Computed values

According to PBE+D3, a neutral missing lutetium atom in AlB2-type LuSi₂ (36-atom simulation cell, Si-rich chemical potentials) (remark: doubtful: it includes the strain energy of another functional's geometry) has a formation enthalpy of 1.62 eV.
At the PBE level, a neutral N vacancy (next to 4 Al and 2 Sc) in Sc4InAl3N8 [C2/m] (48-atom cell, from the pure elements) shows a formation enthalpy of 3.34 eV.
According to PBEsol, a neutral B interstitial in C15 ZrZn2 [Fd-3m] (24-atom cell, Zr-rich) has a formation enthalpy of 1.29 eV.
At the SevenNet-l3i5 (machine-learned potential) level, a neutral tin-on-silicon antisite defect in trigonal SnGe₄Si [P3m1, trigonal] (54 atoms per supercell, pure elements as reference) shows a formation enthalpy of -0.14 eV.
According to r2SCAN, a neutral missing lead atom (site 2 of 2) in orthorhombic Pb₃Se₂Te [Immm, orthorhombic] (30 atoms per supercell, pure elements as reference) (remark: doubtful) has a formation enthalpy of 2.08 eV.
At the r2SCAN level, a neutral W interstitial in WSe2 [P63/mmc] (under -3% of biaxial strain in the (0001) plane, 24-atom cell, Se-rich) (remark: doubtful: it includes the strain energy of another functional's geometry) shows a formation enthalpy of 6.87 eV.
According to PBE, a neutral missing zinc atom in cubic ZnTlY₃P₄ [P4̄3m, cubic] (36 atoms per supercell, pure elements as reference) has a formation enthalpy of 2.76 eV.
According to LDA, a neutral potassium interstitial in orthorhombic CoKO₂ [Cmme, orthorhombic] (32 atoms per supercell, pure elements as reference) has a formation enthalpy of 1.01 eV.
At the PBEsol level, a neutral gallium interstitial in trigonal ordered Ga₀.₅Al₀.₅N [P3m1, trigonal] (32 atoms per supercell, pure elements as reference) shows a formation enthalpy of 9.14 eV.
At the PBE level, a neutral H interstitial in PbSnSe2 [P4/nmm] (32-atom cell, from the pure elements) (remark: doubtful) shows a formation enthalpy of 1.17 eV.
At the PBE level, a neutral B interstitial in HfZrCN [P4/mmm] (32-atom cell, from the pure elements) (remark: doubtful: it includes the strain energy of another functional's geometry) shows a formation enthalpy of 4.73 eV.
According to PET-OMat-S (machine-learned potential), a neutral tin-on-lead antisite defect (site 1 of 2) in monoclinic SnPb₄Te₅ [C2/m, monoclinic] (30 atoms per supercell, pure elements as reference) has a formation enthalpy of 0.23 eV.